DFT results

Task: estimate the r²SCAN result for tetragonal Fe3B (triiron boride) (I-42m) (-3.6% biaxial strain in the (100) plane).
Answer: density of electronic states g(E) within roughly 0.4 eV on either side of the Fermi level 0.560 states/eV per atom, spin polarization near EF -24.47 % and maximum local spin moment 2.349 μ_B

Q: What does DFT-LDA give for trigonal ScBN2 (P3m1) (on the lattice of AlBN2)?
A: The density of electronic states g(E) within roughly 0.4 eV on either side of the Fermi level is 0.745 states/eV per atom.

Task: estimate the GGA-PBEsol result for rhombohedral Ni3IrTi3Si5 (R3m) (+2% biaxial strain in the (0001) plane, other dimensions held).
Answer: density of electronic states g(E) within roughly 0.4 eV on either side of the Fermi level 0.523 states/eV per atom, ΔE vs. the undeformed cell 12.22 meV per atom and mean in-plane normal stress in the tension-positive convention 6.684 GPa

Task: estimate the MS-B86bl result for rhombohedral B5Al3N4As4 (R3m).
Answer: density of electronic states g(E) within roughly 0.4 eV on either side of the Fermi level 0.143 states/eV per atom